Formula; Space group; Functional; Result
Zr3In3Al2; P-62m; r²SCAN; "zirconium 4d occupation number per atom 3.2; EF-referenced center of mass of the occupied Zr 4d partial DOS -2.09 eV; indium 5s occupation number per atom 1.0; EF-referenced center of mass of the occupied In 5s partial DOS -6.26 eV; indium 5p occupation number per atom 2.1; EF-referenced center of mass of the occupied In 5p partial DOS -3.22 eV"
CaPtZn₃; Cmcm; r²SCAN; "intraband plasma frequency 4.94 eV; √⟨v_F²⟩ 7.02 ×10⁵ m/s; electrical resistivity times electron MFP 15.5 ×10⁻¹⁶ Ω m²; minimum plasma frequency 4.34 eV; maximum plasma frequency 5.37 eV; ρ0λ along the best axis 12.9 ×10⁻¹⁶ Ω m²"
TiNbSi₂As₂; P4mm; r²SCAN; calculated band-gap energy 0.0 eV
TlCu₂SnF₈; P-1; r2SCAN+U; D(EF) 0.37 per eV per atom
C₄H₂₆B₁₄N₄O₂₆; P-1; r2SCAN+rVV10; formation energy per atom -1.6 eV/atom
Sc₃CuGa₃; C2/m; r²SCAN; calculated band-gap energy 0.0 eV
Na₃Ca₂TaS₆; C2/m; r²SCAN; "energy above hull (E_hull) 17 meV/atom; E_coh per atom 4.46 eV/atom; crystallographic density Dx 3.34 g/cm^3; DFT+SOC formation energy -1.705 eV/atom"
K₂SbClF₆; P1; HSE; "calculated direct gap Eg^dir 3.94 eV; calculated band gap including spin-orbit coupling 3.78 eV; calculated spin-orbit-corrected direct band-gap energy 3.92 eV"